DFT results

r2SCAN+U run on Sr2Mn3(HPO4)2(PO4)2 [P21/c] (remark: without LO-TO splitting) finished: ω_max(Γ) = 2591 cm-1
r2SCAN+rVV10 run on Tl2CdSnTe4 [I-42m] finished: √⟨u_c²⟩ of Tl at 298 K = 0.194 Å, rms thermal displacement of Tl atoms normal to the c axis at 298 K = 0.208 Å, √⟨u_c²⟩ of Cd at 298 K = 0.118 Å, rms thermal displacement of Cd atoms normal to the c axis at 298 K = 0.177 Å, √⟨u_c²⟩ of Sn at 298 K = 0.112 Å, rms thermal displacement of Sn atoms normal to the c axis at 298 K = 0.140 Å
r2SCAN + spin-orbit coupling run on Ca4OCl6 [P63mc], mobile holes (h⁺) (remark: The holes are so heavy that they may hop rather than move in bands, which the calculation assumes) finished: Seebeck coefficient S at T = 900 K and doping concentration 1e+18 cm⁻³ = 847 μV K⁻¹, Seebeck coefficient S at T = 900 K and doping concentration 1e+19 cm⁻³ = 649 μV K⁻¹, Seebeck coefficient S at T = 900 K and doping concentration 1e+20 cm⁻³ = 450 μV K⁻¹, Seebeck coefficient S at T = 900 K and doping concentration 1e+21 cm⁻³ = 252 μV K⁻¹
HSE06 + spin-orbit coupling run on β-MgCl2 [P-3m1], holes finished: maximum S²σ/τ at 300 K = 9.0 ×10¹⁰ W/(m K² s), maximum S²σ/τ at 600 K = 21 ×10¹⁰ W/(m K² s), maximum S²σ/τ at 900 K = 38 ×10¹⁰ W/(m K² s)
HSE06 + spin-orbit coupling run on Na2PtO3 [Fddd], holes finished: Seebeck coefficient S at T = 300 K and doping concentration 1e+18 cm⁻³ = 698 μV K⁻¹, Seebeck coefficient S at T = 300 K and doping concentration 1e+19 cm⁻³ = 499 μV K⁻¹, Seebeck coefficient S at T = 300 K and doping concentration 1e+20 cm⁻³ = 304 μV K⁻¹, Seebeck coefficient S at T = 300 K and doping concentration 1e+21 cm⁻³ = 124 μV K⁻¹
r2SCAN meta-GGA run on Pb2Ti4O9F2 [C2/m] finished: formation energy per atom = -2.97 eV/atom
r2SCAN meta-GGA run on rutile magnesium fluoride [P42/mnm] finished: maximum polar-mode LO frequency ω_LO = 623 cm-1
r2SCAN meta-GGA run on scandium monotelluride [P63/mmc], T = 600 K (remark: metallic, and in good metals electrons carry most of the heat; by r2SCAN, their part is 9 W/(m K) at 300 K; the lattice part leaves out scattering by electrons, so may be too high) finished: lattice thermal conductivity = 2.5 W m-1 K-1, lattice thermal conductivity κ_pure of isotopically pure material = 2.5 W m-1 K-1, κ_lat (grain size 100 nm) = 1.9 W m-1 K-1, phonon thermal diffusivity = 1.5 mm²/s, constant-volume volumetric heat capacity ρc_v = 1.61 MJ/(m³ K), heat-capacity-weighted anharmonic phonon linewidth as a percentage of frequency = 5.4
HSE06 + spin-orbit coupling run on Sn2TeSe6 [C2/m], mobile holes (h⁺) finished: Seebeck coefficient S at T = 900 K and doping concentration 1e+18 cm⁻³ = -9 μV K⁻¹, Seebeck coefficient S at T = 900 K and doping concentration 1e+19 cm⁻³ = 332 μV K⁻¹, Seebeck coefficient S at T = 900 K and doping concentration 1e+20 cm⁻³ = 257 μV K⁻¹, Seebeck coefficient S at T = 900 K and doping concentration 1e+21 cm⁻³ = 83 μV K⁻¹
r2SCAN+rVV10 run on Ba10Bi4O3 [I4/mmm] finished: rms atomic displacement of barium per Cartesian direction at 0 K = 0.044 Å, rms atomic displacement of bismuth per Cartesian direction at 0 K = 0.038 Å, rms atomic displacement of oxygen per Cartesian direction at 0 K = 0.071 Å
r2SCAN + spin-orbit coupling run on cuprostibite (dicopper antimonide), mobile holes (h⁺) (remark: The undoped crystal's own electrons and holes change the coefficient by 10 μV/K or more up to 10²¹ per cm³ at 300 K, up to 10²¹ at 600 K and up to 10²¹ at 900 K, and the second set's often at heavier doping and lower temperature too. Those values hang on the overlap, and on giving electrons and holes the same relaxation time. r2SCAN can close a real gap) finished: maximum S²σ/τ at 300 K = 0.28 ×10¹⁰ W/(m K² s), maximum S²σ/τ at 600 K = 0.95 ×10¹⁰ W/(m K² s), maximum S²σ/τ at 900 K = 2.3 ×10¹⁰ W/(m K² s)
r2SCAN meta-GGA run on MnCrVS4 [Cm], T = 300 K finished: phonon frequency below which 50% of the heat is carried = 63 cm-1, phonon frequency below which 90% of the heat is carried = 150 cm-1
r2SCAN meta-GGA run on Sr3PtO6 [R-3] (remark: may be too low, without LO-TO splitting) finished: phonon cut-off frequency ν_max = 649 cm-1
HSE06 + spin-orbit coupling run on TaGa3 [I4/mmm] finished: σ_aa/τ at zero doping and T = 300 K = 98 ×10¹⁸ per Ω m s, σ_aa/τ at zero doping and T = 600 K = 100 ×10¹⁸ per Ω m s, σ_aa/τ at zero doping and T = 900 K = 110 ×10¹⁸ per Ω m s, σ_c/τ (undoped, 300 K) = 53 ×10¹⁸ per Ω m s, σ_c/τ (undoped, 600 K) = 59 ×10¹⁸ per Ω m s, σ_c/τ (undoped, 900 K) = 70 ×10¹⁸ per Ω m s
HSE06 + spin-orbit coupling run on BaMg4Si3 [P4/mmm] finished: intrinsic carrier density at 300 K = 1.4e+20 per cm³, intrinsic carrier density at 600 K = 1.7e+20 per cm³, intrinsic carrier density at 900 K = 2.3e+20 per cm³
r2SCAN meta-GGA run on AgAlSiS4 [I-4] finished: maximum squared thickness-shear coupling factor = 2.6 %, maximum effective transverse piezoelectric stress constant of a clamped thin film = 0.28 C/m2, (e_31,f²/ε)_max = 1.2 GPa
r2SCAN meta-GGA run on NiAs-type magnesium selenide finished: mean vibrational wavenumber of the Mg sublattice = 209 cm-1, mean vibrational wavenumber of the Se sublattice = 139 cm-1
r2SCAN meta-GGA run on Dy3CuSiS7 [P63] (remark: signs depend on the cell's orientation) finished: piezoelectric tensor component e14 = -0.08 C/m2, piezoelectric tensor component e15 = -0.29 C/m2, piezoelectric tensor component e31 = -0.43 C/m2, piezoelectric tensor component e33 = 1.51 C/m2
r2SCAN+rVV10 run on ZnGeF4 [C2/c] finished: phonon cut-off frequency ν_max = 566 cm-1, frequency of the uppermost LO branch as q → 0 = 564 cm-1, phonon band centre = 231 cm-1, Debye temperature Θ_D based on the mean phonon frequency ⟨ω⟩ = 443 K, maximum phonon gap width Δω_max = 0 cm-1, zero-point energy (ZPE) = 42.9 meV/atom
r2SCAN + spin-orbit coupling run on GeAs4Se8 [F-43m], electron carriers (remark: The undoped crystal's own electrons and holes change the coefficient by 10 μV/K or more up to 10¹⁸ per cm³ at 600 K and up to 10¹⁹ at 900 K, and the second set's often at heavier doping and lower temperature too. Those values hang on the gap, and on giving electrons and holes the same relaxation time. r2SCAN usually makes a gap too narrow. HSE06 gives these bands a gap of 0.85 eV) finished: Seebeck coefficient S at T = 300 K and doping concentration 1e+18 cm⁻³ = -410 μV K⁻¹, Seebeck coefficient S at T = 300 K and doping concentration 1e+19 cm⁻³ = -220 μV K⁻¹, Seebeck coefficient S at T = 300 K and doping concentration 1e+20 cm⁻³ = -80 μV K⁻¹, Seebeck coefficient S at T = 300 K and doping concentration 1e+21 cm⁻³ = -19 μV K⁻¹
r2SCAN+rVV10 run on ytterbium(II) bromide [Pbcn] finished: rms atomic displacement of ytterbium per Cartesian direction at 0 K = 0.041 Å, rms atomic displacement of bromine per Cartesian direction at 0 K = 0.054 Å
r2SCAN meta-GGA run on Bi4V2O11 [Cm] finished: static relative permittivity = 34.7; vs experiment: Bi4V2O11 (phase not stated): static permittivity 63 (made by combustion synthesis)
r2SCAN meta-GGA run on Mg3IrO6 [R-3], at 300 K finished: lattice thermal conductivity = 5.4 W m-1 K-1, lattice thermal conductivity κ_pure of isotopically pure material = 5.5 W m-1 K-1, κ_lat (grain size 100 nm) = 3.8 W m-1 K-1, phonon thermal diffusivity = 1.9 mm²/s, constant-volume volumetric heat capacity ρc_v = 2.87 MJ/(m³ K), heat-capacity-weighted anharmonic phonon linewidth as a percentage of frequency = 2.5
r2SCAN meta-GGA run on Pb2(C2O4)Cl2 [C2/m] (remark: without LO-TO splitting) finished: ω_max(Γ) = 1649 cm-1
r2SCAN meta-GGA run on silver thioarsenate [Pmn21] finished: maximum e_33 over all directions = 0.65 C/m2, maximum longitudinal piezoelectric voltage coefficient = 208 mV m/N, highest thickness coupling coefficient k_t² = 6.8 %, maximum effective transverse piezoelectric stress constant of a clamped thin film = 0.76 C/m2, (e_31,f²/ε)_max = 5.8 GPa
r2SCAN + spin-orbit coupling run on molybdenite (molybdenum disulfide) [P63/mmc], mobile holes (h⁺) (remark: The undoped crystal's own electrons and holes change the coefficient by 10 μV/K or more up to 10¹⁸ per cm³ at 900 K, and the second set's often at heavier doping and lower temperature too. Those values hang on the gap, and on giving electrons and holes the same relaxation time. r2SCAN usually makes a gap too narrow. HSE06 gives these bands a gap of 1.42 eV) finished: Seebeck coefficient S at T = 600 K and doping concentration 1e+18 cm⁻³ = 548 μV K⁻¹, Seebeck coefficient S at T = 600 K and doping concentration 1e+19 cm⁻³ = 352 μV K⁻¹, Seebeck coefficient S at T = 600 K and doping concentration 1e+20 cm⁻³ = 170 μV K⁻¹, Seebeck coefficient S at T = 600 K and doping concentration 1e+21 cm⁻³ = 47 μV K⁻¹
r2SCAN meta-GGA run on GaAl3O6 [P-1] finished: optical permittivity ε_opt = 3.15, ε_ion = 5.75, optical refractive index = 1.78, birefringence Δn = 0.020, below-gap reflectance = 0.078, clamped-ion polarisability = 9.57 Å³ per formula unit
r2SCAN meta-GGA run on BaPr2PdO5 [P4/mbm], T = 600 K finished: heat-carrier mean free path (median) = 2.2 nm, κ-weighted median phonon speed = 2.3 km/s, median τ_ph (heat carriers) = 1.5 ps
r2SCAN meta-GGA run on orthorhombic ruthenium ditelluride, T = 600 K finished: cubic anharmonic force as a percentage of the harmonic force at classical thermal displacements = 17, percentage contribution of four-phonon processes to the scattering of heat-carrying phonons = 9, coherences' conductivity κ_C as a percentage of total lattice thermal conductivity = 1
r2SCAN + spin-orbit coupling run on C6H3Li2N3O7 [P21], electrons finished: Seebeck coefficient S at T = 600 K and doping concentration 1e+18 cm⁻³ = -743 μV K⁻¹, Seebeck coefficient S at T = 600 K and doping concentration 1e+19 cm⁻³ = -544 μV K⁻¹, Seebeck coefficient S at T = 600 K and doping concentration 1e+20 cm⁻³ = -346 μV K⁻¹, Seebeck coefficient S at T = 600 K and doping concentration 1e+21 cm⁻³ = -149 μV K⁻¹
r2SCAN+rVV10 run on AuAlSe2 [Ibam], T = 600 K finished: phonon thermal conductivity along the a axis = 1.8 W m-1 K-1, phonon thermal conductivity along b = 0.57 W m-1 K-1, LTC along the c-axis = 2.9 W m-1 K-1
HSE06 + spin-orbit coupling run on Be2Sn2AsP3 [C2], mobile holes (h⁺) finished: Seebeck coefficient S at T = 300 K and doping concentration 1e+18 cm⁻³ = 380 μV K⁻¹, Seebeck coefficient S at T = 300 K and doping concentration 1e+19 cm⁻³ = 203 μV K⁻¹, Seebeck coefficient S at T = 300 K and doping concentration 1e+20 cm⁻³ = 97 μV K⁻¹, Seebeck coefficient S at T = 300 K and doping concentration 1e+21 cm⁻³ = 38 μV K⁻¹